Computed values

r2SCAN ΔSCF gives an O atom (neighbours Ga at 1.80 Å (which has 4 O), In at 2.17 Å (5 O), In at 2.29 Å (5 O)) in low-density amorphous structure of InGaZnO4 at 4.75 grams per cubic centimetre (pristine, quenched model 6) (remark: not checked against measurements; a learned potential made the glass) an O 1s core-level shift (CLS) from the mean O binding energy in the pristine film of -0.36 eV.
DD-PBE0 on HSE06 geometries predicts that the F-F pair (F_{O}–F_{O}) in low quartz (silicon(IV) oxide) (charge -1, spin 1/2, about C1 symmetry, nucleus: F with 1 Si at 1.65 Å, part of the defect, 1.65 Å from the atom with the most spin) (remark: this charge is never the stable one) has a ¹⁹F isotropic hfc constant of 9.09 MHz, an anisotropic hf coupling A_aniso of ¹⁹F (A∥ = A_iso + 2A_aniso) of 38.7 MHz and a net spin within the atom's Voronoi cell of 0.032 electrons.